Computed values

## Li3Mg [Fm-3m, cubic]
DFT-HSE06 results
volume per atom: 20 Å³/atom